First-principles data

According to hybrid DFT (HSE06), CrZr₆As₂ (P6̄2m) has a N(E) within ~0.2 eV of E_F of 0.535 states/eV per atom.